| Formula | Space group | Case | Theory | Work function [eV] |
|---|---|---|---|---|
| orthorhombic Sr5Rh14B10(001) slab | Fmmm, #69 | top layer Sr, then 2 B | r²SCAN | 1.93 |
| Bi2NiGaO6 | R3 | (0001) surface, ending in Bi over 3 O | r²SCAN | 4.02 |
| Zr6ZnSn | Pm-3 | (100) surface, ending in Zr2Zn over Zr | r²SCAN | 3.87 |
| orthorhombic VCr2AlB4(001) slab | Pmmm, #47 | top layer half a layer of Al, then Cr | r²SCAN | 4.20 |
| tetragonal LaIr2GaSi(001) slab | P4/nmm, #129 | top layer half a layer of La, then Ir | r²SCAN | 2.70 |
| C15 HfW2 | Fd-3m | (100) surface, ending in Hf over 2 W | r²SCAN | 3.80 |
| YZr3Ir2 | Pmc21 | (010) surface, ending in Y over ZrIr | r²SCAN | 2.99 |
| orthorhombic Cu2Si(001) slab | Immm, #71 | top layer Cu, then Si | r²SCAN | 4.31 |
| cubic CaAu5(100) slab | F-43m, #216 | top layer Au, then 2 Au | r²SCAN | 4.85 |
| LaCeBr4 | P2/m | (100) surface, ending in Br over Ce | r2SCAN+rVV10 | 4.13 |
| tetragonal La4AsSe3(001) slab | I4/mmm, #139 | top layer La2AsSe, then La2Se2 | r2SCAN+rVV10 | 2.66 |
| monoclinic Ca2Fe2Si2C(100) slab | C2/m, #12 | top layer half a layer of Ca, then C | r²SCAN | 2.66 |
| orthorhombic TaMn2B4(011) slab | Immm, #71 | top layer half a layer of Ta, then Mn | r²SCAN | 4.09 |
| hexagonal Y5Si3C(10-10) slab | P63/mcm, #193 | top layer Si, then Y | r²SCAN | 4.77 |
| Zr3S | Cmcm | (001) surface, ending in half a plane of ZrS over Zr | r²SCAN | 3.92 |
| tetragonal Ba2MgGa3Al4(001) slab | P-4m2, #115 | top layer half a layer of Ba, then Al | r²SCAN | 2.07 |